Computed values

crystal  case  method  remark  bond length averaged over the stretching bonds [Å]
a-SiO2 with 4.1 surface OH sites per nm²  band of the symmetric C-H stretch of CH3 bonded to N (4 modes per cell) at the reacting site before the step O-H* + O-Hf(C5H5)(NMe2)2* → (O)2Hf(C5H5)(NMe2)* + HNMe2 (earlier: HfCp(NMe2)3 binds at O-H and loses NMe2 as HNMe2), computational cell 1.5 nm² in area  rev-vdW-DF2  one small patch, and a learned potential made the glass  1.109
Si(100)-(2×1), with one H on each dimer atom  band of the antisymmetric Ru-C stretch of CH bonded to two C and Ru (mixed with the skeletal bend at CH bonded to two C and Ru; one mode per cell) at the reacting site after the step Si-H* + RuCp2 → Si-Ru(C5H5)* + CpH, 1.2 nm² cell  PBEsol  the product may have lower forms  2.176